DFT results

With r2SCAN+rVV10, we obtain for a bilayer of GaSe-type Ga2SSe (Se-Ga-Ga-S from the bottom) on H-MoTe2 sliding from AbA BccB to AbA CaaC stacking (stacking listed bottom to top, anions in uppercase, layers strained to a common in-plane lattice constant) (remark: not checked against measurements) a lattice parameter of 3.600 angstrom, a biaxial strain of the H-MoTe2 layer of 1.8 %, a biaxial strain of the GaSe-type Ga2SSe (Se-Ga-Ga-S from the bottom) layer of -1.76 %, a magnitude of the electrostatic potential step across a lone GaSe-type Ga2SSe layer on this lattice of 0.215 V, a change in the electrostatic potential step (top vacuum minus bottom vacuum) of 57.3 mV and an out-of-plane 2D switchable polarisation (magnitude of ΔPz/2) of 0.254 pC/m.
Calculations on a MoSe2/WSe2/MoSe2 sandwich structure in the AbA/BcB/CbC configuration (bottom/middle/top) (stacking listed bottom to top, anions in uppercase, layers strained to a common in-plane lattice constant) with optB86b-vdW (remark: not checked against measurements) yield a lattice parameter of 3.293 angstrom, a binding energy per interface between layers of 25.01 meV Å⁻², a Δφ (electrostatic potential in vacuum, above minus below) of -50.6 mV and an out-of-plane 2D polarization (positive upward) of -0.448 pC/m.
Calculations on a parallel bilayer of MoS2 sliding from AbA BcB to AbA CaC stacking (under a vertical pressure of 0.5 GPa, sites lettered from the bottom, anions in capitals) with optB86b-vdW (remark: not checked against measurements) yield a lattice constant (fixed at the monolayer value) of 3.161 angstrom, a change in the electrostatic potential step (top vacuum minus bottom vacuum) of 135.2 mV, an out-of-plane 2D switchable polarisation (magnitude of ΔPz/2) of 0.599 pC/m, a 2D elastic stiffness constant C11 of the monolayer of 138.8 N/m and a 2D elastic stiffness constant C12 of the monolayer of 32.5 N/m.
With r2SCAN+rVV10, we obtain for an antiparallel bilayer of InSe sliding from AbbA BaaB to AbbA CbbC stacking (sites lettered from the bottom, anions in capitals) a lattice constant (fixed at the monolayer value) of 4.005 angstrom.